{"compound": "N-on-O substitutional defect near the amorphous HfO2/amorphous InGa3Zn2O8 heterointerface", "system": "layer: amorphous InGa3Zn2O8, distance from interface 1: 0.6 Å, bonded atoms: 1 Ga + 1 Hf + 1 Zn", "method": "HISS", "remark": "one site in one model; shallow levels aren't counted; includes a wider rearrangement of the stack; a more oxidized form may be more stable", "stable charge with the Fermi level at the VBM of amorphous InGa3Zn2O8 [e]": 5, "stable charge with the Fermi level at the CBM of amorphous InGa3Zn2O8 [e]": -1}